- O3 Pd1 Se1, Vac_Se[0] in a sheet, 40 atoms/cell: AM05 net spin magnetisation per cell 1.999 μB, maximum local spin moment 0.454 μB
- MnCo4Ga5 (space group P4/mmm), (110) surface, 5.9 Å film: PBEsol+DMFT maximum dynamically screened moment of a d shell in the paramagnetic state 3.157 μB, largest instantaneous d-shell moment m_inst 3.398 μB